{"formula": "monoclinic ZrO₂(-111) hydroxylated to 4.5 bridged OH groups/nm²", "case": "surface O atom (bonded to 3 Zr, and to Zr of the adsorbate; 0.7 Å below the adsorbate-free surface's top heavy atom) beside the adsorbed product of the step (O)2Zr(C5H5)(NMe2)* + H2O → (O)2Zr(C5H5)(OH)* + HNMe2 (earlier: ZrCp(NMe2)3 binds at O-H and loses NMe2 as HNMe2, then the grafted group loses NMe2 as HNMe2 to another O-H), adsorbed at an areal density of 0.75/nm²", "xc": "r2SCAN+rVV10", "remark": "the product may have lower forms", "shortest bond length O-Zr [Å]": 2.14, "longest bond length O-Zr [Å]": 2.35, "bond length O-Zr (to the adsorbate) [Å]": 2.25}